Formula & Symmetry & Case & Method & Softest optical mode frequency at q = 0 (negative if unstable) [1/cm] \\
\hline
CaIn2O4 & Cmcm & +1.5% biaxial strain in the (100) plane & hybrid DFT (HSE06) & 51.90 \\